DFT results

We ran SevenNet-l3i5+D3(BJ) (machine-learned potential) on ordered AlTe0.5Se0.5 (No. 160) and found that its volume is 28.7 Å³ per atom.
When ordered Ge0.25Sn0.25Si0.5O2 (No. 71) is calculated with rigid-ion Morse (force field), the volume is 9.5 Å³ per atom.
When K4Br3Cl (Pm-3m) is calculated with PBEsol, the volume is 34.1 Å³ per atom.
We ran PET-OMat-S (machine-learned potential) on CoAu3 (Pm-3m) (remark: not the ground state) and found that its volume is 16.5 Å³ per atom.